Calculated properties

1. bare Cu(111) surface, reaction C3H7O* → C3H7* + O* at a full inhibitor layer of isopropanol (bound by iPrOH → C3H7O* + ½ H2; 3.4 per nm²), supercell area of 1.48 nm²: r2SCAN+rVV10 (remark: this method missed its lab check on layers' densities and losses) activation barrier 1.94 eV
2. amorphous HfO$_{2}$ with 6.7 OH per 100 Å² of surface, reaction C6H4N3* + H2O → benzotriazole + OH* at a full inhibitor layer of benzotriazole (bound by benzotriazole + OH* → C6H4N3* + H2O; 4.2 per nm²), 1.19 nm² surface unit cell, gas-phase pressure of 10 Pa: transition-state theory on HSE06-D3(BJ)//r2SCAN+rVV10 (remark: r2SCAN+rVV10 missed its lab check on layers' densities and losses; one patch of a glass that a learned potential made; the loss may only thin the layer) log10 of the net rate per site in s⁻¹, ignoring competing reactions (150 °C) 3.1, log10 of the net rate per site in s⁻¹, ignoring competing reactions (250 °C) 3.6, log10 of the net rate per site in s⁻¹, ignoring competing reactions (350 °C) 4.0, log10 of the net rate per site in s⁻¹, ignoring competing reactions (450 °C) 4.1
3. TiN(111) whose next N layer is entirely O, with one O in three carrying H, and with the surface product of O-H* + WF$_{6}$ → O-WF$_{5}$* + HF, reaction WF5* + H2 → WHF4* + HF, 0.93 nm² surface unit cell, gas-phase pressure of 10 Pa: transition-state theory on optB88-vdW//r2SCAN+rVV10 (remark: not checked against measurements) log10 of the net rate per site in s⁻¹, ignoring competing reactions (150 °C) -20.5, log10 of the net rate per site in s⁻¹, ignoring competing reactions (250 °C) -16.1, log10 of the net rate per site in s⁻¹, ignoring competing reactions (350 °C) -13.1, log10 of the net rate per site in s⁻¹, ignoring competing reactions (450 °C) -11.0
4. amorphous SiO$_{2}$ with 4.1 OH per 100 Å² of surface, reaction O-H* + Mo(MeCp)(CO)2(NO) → O-Mo(CO)2(NO)* + MeCpH (Mo(MeCp)(CO)2(NO) = dicarbonyl(methylcyclopentadienyl)(nitrosyl)molybdenum) at a full inhibitor layer of (dimethylamino)trimethylsilane (bound by SiMe3(NMe2) + H* → SiC3H9* + C2H7N; 2.8 per nm²), less one molecule per cell,, 1.45 nm² surface unit cell, gas-phase pressure of 10 Pa: transition-state theory on rev-vdW-DF2//r2SCAN+rVV10 (remark: not checked against measurements; includes a rearrangement of the surface; one patch of a glass that a learned potential made; the slab has a lower form; with estimated vibrations) Arrhenius activation energy of desorption of the gaseous product (250 °C) 0.63 eV, log10 of the rate constant of desorption of the gaseous product in s⁻¹ (250 °C) 11.5
5. bare W(110) surface, reaction C11H26NSi* + H2O → C11H27NOSi + H* at a full inhibitor layer of (dimethylamino)dimethyl(octyl)silane (bound by SiMe2(nOct)(NMe2) → SiC11H26N* + CH3*; 1.3 per nm²), 1.48 nm² surface unit cell, gas-phase pressure of 10 Pa: transition-state theory on r2SCAN+rVV10 (remark: this method missed its lab check on layers' densities and losses; the reference surface relaxed to a lower form) Arrhenius activation energy of desorption of the gaseous product (250 °C) 2.11 eV, log10 of the prefactor of desorption of the gaseous product in s⁻¹ (250 °C) 21.7, log10 of the rate constant of desorption of the gaseous product in s⁻¹ (250 °C) 1.3
6. ruthenium (0001) surface with an ordered (2×2) oxygen adlayer in hcp hollows at 1/4 monolayer coverage, reaction HfCp(NMe2)3 → Hf(C5H5)(NMe2)2* + NMe2* (HfCp(NMe2)3 = (cyclopentadienyl)tris(dimethylamido)hafnium), supercell area of 1.01 nm²: RPBE//r2SCAN+rVV10 (remark: r2SCAN+rVV10 missed its lab check on barriers; crowded by its periodic images) transition-state energy (relative to the separated reactants) 2.12 eV